First-principles data

short-circuited Ru(0001)/ZrO2(111)/Ru(0001) capacitor with a polar Pca2_1 film, 6 cation planes thick, hcp Ru strained to fit the film, abrupt single-domain model, polarization counted from cubic fluorite, with 1/2 H added for each outermost cation at its top interface, polarized toward the top interface
functional: RPBE on r2SCAN+rVV10 geometries
remark: not checked against measurements; includes any change in the interface's reconstruction
H incorporation energy at the interface vs. the stoichiometric interface and H2 at 0 K (uncorrected): -0.30 eV per H added